DFT results

Task: estimate the SG4 result for the (112̄0) surface plane of CdIn₄Sb₄S [R3m] (d_slab = 9.1 Å).
Answer: electron affinity (EA) 3.70 eV

Task: estimate the HSE06 hybrid DFT result for the Ag_Cd defect in a sheet of CdI₂ (1 of 12 replaced).
Answer: electron affinity (EA) 6.31 eV

Q: What does vdW-DF2 give for the (010) surface plane of CdNiF₄ [Cmmm] (d_slab = 10.4 Å)?
A: The electron affinity (EA) is 6.07 eV.

Q: What does r2SCAN+D3(BJ)-ATM+SOC give for a freestanding sheet of LaHCl₂ [R3m] (2 monolayers)?
A: The electron affinity (EA) is 3.25 eV.

Q: What does HSE06 hybrid DFT give for the (101̄0) surface plane of ordered Pb₂CdSe₂.₅Te₀.₅ [P3̄m1] (d_slab = 3.7 Å)?
A: The electron affinity (EA) is 3.65 eV.

Q: What does TASK give for the (100) surface of MgSeO3 [Pnma] (5.9 Å film)?
A: The electron affinity (EA) is 2.09 eV.

Task: estimate the HSEsol result for the (110) surface plane of LiCdBO₃ [P1̄] (d_slab = 8.8 Å).
Answer: electron affinity (EA) 2.42 eV

Q: What does r2SCAN+rVV10 give for a freestanding sheet of HgGaTeI [P3m1] (2 monolayers) (remark: doubtful)?
A: The electron affinity (EA) is 3.73 eV.

Q: What does r2SCAN meta-GGA give for the (101̄0) surface plane of BaPdO₃ [P6₃mc] (d_slab = 4.9 Å)?
A: The electron affinity (EA) is 2.07 eV.

Q: What does optB86b-vdW give for the (010) surface plane of CdHgZnSe₃ [Cm] (d_slab = 8.4 Å)?
A: The electron affinity (EA) is 4.60 eV.

Task: estimate the mTASK result for a freestanding sheet of Al₂Si₂P₃Br₃ [P31m] (3 monolayers) (remark: doubtful).
Answer: electron affinity (EA) 3.62 eV

Task: estimate the GGA-PBEsol result for the (001) surface plane of ScAgSe₂ [P2₁2₁2₁] (d_slab = 19.6 Å).
Answer: electron affinity (EA) 5.05 eV

Task: estimate the DFT-LDA result for a freestanding sheet of TeAsI [P2₁/m] (1-layer slab).
Answer: electron affinity (EA) 4.28 eV

Task: estimate the r2SCAN+rVV10 result for the (110) surface of Rb3CoH6 [Fm-3m] (6.0 Å film).
Answer: electron affinity (EA) 1.03 eV

Q: What does WC give for the (010) surface plane of RhBi₂ [P2₁/c] (d_slab = 6.8 Å)?
A: The electron affinity (EA) is 4.03 eV.

Q: What does r2SCAN+D3(BJ) give for the (001) surface plane of aragonite CaCO₃ [Pnma] (d_slab = 7.9 Å)?
A: The electron affinity (EA) is 0.46 eV.